When a C atom (bonded to 3 H and Al, and to Al of the surface; one of 2 alike) of intact adsorbed AlMe2(OiPr) on bare (0001) surface of α-Al2O3 (at a coverage of 0.73/nm²) is calculated with PBEsol ΔSCF on r2SCAN+rVV10 geometries (remark: its lab check passed, but had no case like this; at best metastable, as a reacted form is lower), the C 1s core-level binding energy (CLBE, from the surface's pre-adsorption vacuum level, aligned to one measured peak) is 289.59 eV.
We ran r2SCAN+rVV10 on rescaled rev-vdW-DF2 geometries on inward diffusion of H at the Al-terminated γ-TiAl(110) surface (indices of the four-atom cell, 1.5 H atoms/nm², from its most stable site on the surface to that up to 2.15 Å deep) (remark: not checked against measurements; the slab may have a lower magnetic state) and found that its overall electronic energy barrier (w/o ZPVE) is 1.01 eV.
We ran B2GP-PLYP-D3(BJ)//ωB97X-D3(BJ) on the gas-phase dissociative electron attachment e⁻ + SnH(NH2)3 → SnH(NH2)2 + NH2⁻ (remark: not checked against measurements) and found that its minimum energy thermochemically required for the reaction at 0 K is 2.47 eV.
When the aqueous cleavage of the Ge-Ge bond of GeH(GeH3)2-GeH3 (a cluster model of germanium) by OH⁻ (3 further explicit waters, etchant at 1 mol/L, direct path with no adduct) is calculated with ωB97M-V/C-PCM//B3LYP-D4 (remark: this method missed its lab check; ωB97M-V's barriers for Ge and SiGe are far above those from measured etch rates), the maximum Gibbs energy rise from the reactants or any minimum to a later transition state at 25 °C is 106.5 kJ/mol and the decadic logarithm of the Eyring–Polanyi rate per bond in s⁻¹ at 25 °C with etchant at 1 mol dm⁻³ is -5.9.
When interstitial oxygen in low-density amorphous InGaZnO4 (5.24 g/cm³) (charge -2, as an oxide ion, with O bonded to Zn at 1.95 Å, Zn at 1.98 Å, In at 2.10 Å) is calculated with r2SCAN meta-GGA (remark: a learned potential made the glass), the harmonic wavenumber of the highest localised defect vibration (host immobilised) is 566 1/cm and the Bader effective charge of that O is -1.26 e.
When a defect pair of substitutional Al and substitutional Al in Si (charge -1, spin 1/2, about D3d symmetry, nucleus: Si with 3 Si at 2.34 to 2.35 Å and 1 Al at 2.40 Å, 2.4 Å from the atom with the most spin, mean of 6 alike) is calculated with r2SCAN on HSE06 geometries, the net spin within the atom's Voronoi cell is 0.025 electrons.
We ran RPA@r2SCAN on r2SCAN+rVV10 geometries on w-AlN ((0001) film strained biaxially by -2%, single-domain switching through the nonpolar layered hexagonal structure) (remark: not checked against measurements) and found that its ferroelectric switching energy barrier is 605.1 meV per formula unit.
When the Σ33 (225)[1-10] symmetric tilt grain boundary in fcc Rh is calculated with r2SCAN meta-GGA (remark: this method missed its lab check; a lower structure may exist), the grain-boundary energy γGB is 1.071 J m-2 and the excess volume per unit area is 0.22 Å.